Calculated properties

Compound	Symmetry	Theory	Result
Ru$_{2}$EuGeAs	I4mm, No. 107	DFT-r2SCAN	Ge 4s-band center vs. E$_{F}$ (occupied states) -9.19 eV; number of electrons in occupied 4p states per Ge atom 2.6; Ge 4p-band center vs. E$_{F}$ (occupied states) -3.47 eV; number of electrons in occupied 4s states per As atom 1.4; As 4s-band center vs. E$_{F}$ (occupied states) -12.08 eV; number of electrons in occupied 4p states per As atom 3.3
Pu$_{2}$InNaCl$_{8}$	P2/m, No. 10	DFT-HSE06	computed E$_{g}$ (direct) 2.64 eV